Computed values

PET-MAD-S 1.6 (machine-learned potential) run on Zr3NbN2 [Amm2] finished: ΔHf = -1.32 eV atom⁻¹
HSE06 run on SnHgCu2Se2STe [Cm] finished: ΔHf = -0.36 eV atom⁻¹
PET-OMAD-S (machine-learned potential) run on Bi2SrBaS5 [Cm] finished: ΔHf = -1.13 eV atom⁻¹
r2SCAN+rVV10 run on Hf3Si [I4/mmm] (remark: doubtful: it includes the strain energy of another functional's geometry) finished: ΔHf = -0.28 eV atom⁻¹
MACE-MPA-0 (machine-learned potential) run on Sn2Pr2O5S2 [I4/mmm] finished: ΔHf = -2.15 eV atom⁻¹
r2SCAN run on NiHf2S4 [Cm] finished: ΔHf = -1.56 eV atom⁻¹
RPA@PBEsol run on Co4AgNb [F-43m] (remark: doubtful: it includes the strain energy of another functional's geometry) finished: ΔHf = 0.05 eV atom⁻¹
HSE06 run on TiPbSc2O6 [R3] finished: ΔHf = -2.97 eV atom⁻¹
optB88-vdW run on AlGa2InAs4 [C2/m] (remark: doubtful: it includes the strain energy of another functional's geometry) finished: ΔHf = -0.03 eV atom⁻¹
vdW-DF-C09 run on PbIn2I6 [R3] finished: ΔHf = -1.10 eV atom⁻¹
vdW-DF2 run on Pb2Sn3HgS6 [Cm] finished: ΔHf = -0.54 eV atom⁻¹
HSE06 run on HfAgSn [P63mc] (remark: doubtful: it includes the strain energy of another functional's geometry) finished: ΔHf = -0.17 eV atom⁻¹
PBEsol run on CsRb3AuBr3 [Amm2] finished: ΔHf = -1.41 eV atom⁻¹
PET-MAD-S 1.6 (machine-learned potential) run on Sc4CS3 [Cmmm] finished: ΔHf = -1.89 eV atom⁻¹
HSE06 run on Zn2Mg2Cs4As3P [Fmm2] finished: ΔHf = -0.62 eV atom⁻¹
WC run on ScGaAl2N4 [Pmm2] (remark: doubtful: it includes the strain energy of another functional's geometry) finished: ΔHf = -1.47 eV atom⁻¹
PET-OMat-S (machine-learned potential) run on Co2LaGeSi [I4mm] finished: ΔHf = -0.66 eV atom⁻¹
optPBE-vdW run on ZnAu2SiSe2S2 [C2] finished: ΔHf = -0.35 eV atom⁻¹
PET-MAD-S 1.6 (machine-learned potential) run on MoTa5N6 [Imm2] finished: ΔHf = -1.19 eV atom⁻¹
PET-OMat-S (machine-learned potential) run on AlSc2Bi2N5 [R3m] finished: ΔHf = -0.57 eV atom⁻¹
LAK run on As5AlN3P3 [P3m1] (remark: doubtful: it includes the strain energy of another functional's geometry) finished: ΔHf = 0.40 eV atom⁻¹
LDA run on Al3Pd2Nb [P4/mmm] (remark: doubtful: it includes the strain energy of another functional's geometry) finished: ΔHf = -0.71 eV atom⁻¹
HSE06 run on Pt6TaMg [Cmmm] finished: ΔHf = -0.72 eV atom⁻¹
r2SCAN run on Al2CrN3 [C2/m] finished: ΔHf = -1.24 eV atom⁻¹
PBEsol run on Cs2InGaSe4 [C2] finished: ΔHf = -0.93 eV atom⁻¹
r2SCAN run on InCuAg2 [Pmm2] (remark: doubtful: it relaxed to a cell whose proportions differ from the given one's by over 8%) finished: ΔHf = 0.04 eV atom⁻¹
PBEsol run on Al2ZnTa [P4/mmm] finished: ΔHf = -0.17 eV atom⁻¹
HSE06 run on Zn3GaCu2 [P-4m2] finished: ΔHf = 0.04 eV atom⁻¹
PBEsol run on Zn2CsRbAs2 [P-3m1] finished: ΔHf = -0.42 eV atom⁻¹
r2SCAN+D3(BJ)-ATM run on Al8As5Sb3 [R3m] (remark: doubtful: it includes the strain energy of another functional's geometry) finished: ΔHf = -0.43 eV atom⁻¹
HSE06 run on Cs4Si2AsP3 [Cm] finished: ΔHf = -0.55 eV atom⁻¹
MACE-MPA-0 (machine-learned potential) run on Bi3Cd2Ba4As [Cm] finished: ΔHf = -0.80 eV atom⁻¹